DFT results

Formula & Space group & System & Theory & Result \\
\hline
xenotime-type ScAsO$_{4}$ & - & - & DFT-r2SCAN & r2SCAN-calculated ε$_{inf}$ 3.84 \\
monoclinic Cu$_{2}$ZnSiTe$_{3}$S & Cm, no. 8 & - & r²SCAN+rVV10 & modulus of rigidity (G) 30 GPa; elastic modulus 78 GPa \\
Mg15Ga & P-6m2 & - & DFT-r2SCAN & density 2.05 g/cc; energy relative to competing phases 18 meV atom⁻¹; crystal binding energy relative to isolated atoms 1.79 eV/atom; Fermi-level density of states 0.36 per eV per atom \\
orthorhombic Ni$_{5}$Al$_{3}$ & Cmmm, no. 65 & (2 2 1) face & the study of adsorption in the RPA (on RPBE's orbitals and structures) & RPA energy of atop CO relative to its most stable non-atop site 0.15 eV \\